First-principles data

a free-standing (101) film of 8 cation layers cut from polar orthorhombic (Pca21) ZrO2, polar axis c, at +3% biaxial strain, with 1 × (OH⁻ added on the positive face and H⁺ added on the negative face) per 39 Å² cell / r2SCAN+rVV10 (remark: not checked against measurements) / mean bond length of oxygen with 2 cation neighbours on the positively polarised face: 1.99 Å / average net atomic charge (Bader) of oxygen with 2 cation neighbors at the polarization's positive face: -1.23 e / mean bond length of oxygen with 3 cation neighbours on the positively polarised face: 2.14 Å / average net atomic charge (Bader) of oxygen with 3 cation neighbors at the polarization's positive face: -1.31 e / average M–OH bond length for OH attached to 1 metal center at the P+ surface: 1.94 Å / mean Bader charge of OH ligands bound to 1 cation on the face at the positive end of the polarization: -0.63 e
free-standing Hf₀.₅Zr₀.₅O₂ slab (parent phase: polar orthorhombic Pca21, orientation: (001), cation layers: 2), polar axis c, Hf and Zr in alternate planes, 1×2 cell, with 1 × (O²⁻ added on the positive face and O²⁻ taken off on the negative face) per 53 Å² cell, faces named by its polarization as cut / r2SCAN+rVV10 (remark: not checked against measurements; the film left that phase as it relaxed, and what it became depends on the search) / mean bond length of oxygen with 2 cation neighbours on the positively polarised face: 1.96 Å / average net atomic charge (Bader) of oxygen with 2 cation neighbors at the polarization's positive face: -1.21 e / mean bond length of oxygen with 4 cation neighbours on the positively polarised face: 2.21 Å / average net atomic charge (Bader) of oxygen with 4 cation neighbors at the polarization's positive face: -1.37 e
vacuum-separated HfO₂ (001) slab containing 2 cation layers and constructed from the monoclinic structure (space group P21/c), no adsorbates / r2SCAN+rVV10 (remark: not checked against measurements; it may have no barrier to the lower form; only metastable) / average bond length of 2-fold coordinated O at the surface with the higher vacuum level: 2.03 Å / mean Bader charge q_B of oxygen with 2 cation neighbours at the face where the vacuum level is higher: -1.28 e / average bond length of 3-fold coordinated O at the surface with the higher vacuum level: 2.03 Å / mean Bader charge q_B of oxygen with 3 cation neighbours at the face where the vacuum level is higher: -1.28 e / average bond length of 4-fold coordinated O at the surface with the higher vacuum level: 2.19 Å / mean Bader charge q_B of oxygen with 4 cation neighbours at the face where the vacuum level is higher: -1.32 e